With r2SCAN on HSE06 geometries, we obtain for Ti incorporated on the Hf sublattice complexed with C incorporated on the O sublattice (Ti_Hf–C_O) in baddeleyite-type HfO2 (charge -1, spin 1/2, on the O site with 4 Hf at a mean 2.20 Å, about C1 symmetry, nucleus: Ti with 6 O at 1.93 to 2.36 Å and 1 C at 1.98 Å, part of the defect, 1.98 Å from the atom with the most spin) (remark: transition-metal guests' couplings missed their lab check; this charge is never the stable one; the orbital term is left out, and may be large; in a test radical the isotropic part was over 25% off the all-electron value) an axial component of the ⁴⁷Ti hyperfine tensor, (A∥ − a_iso)/2 of -0.68 MHz. With r2SCAN on HSE06 geometries, we obtain for Ti incorporated on the Mg sublattice complexed with F incorporated on the O sublattice (Ti_Mg–F_O) in B1 MgO (charge +1, spin 1, about C4v symmetry, nucleus: Ti with 5 O at 2.13 to 2.16 Å and 1 F at 2.24 Å, part of the defect and with the most spin) (remark: transition-metal guests' couplings missed their lab check; the orbital term is left out, and may be large; in a test radical the isotropic part was over 25% off the all-electron value) an axial component of the ⁴⁷Ti hyperfine tensor, (A∥ − a_iso)/2 of -7.21 MHz.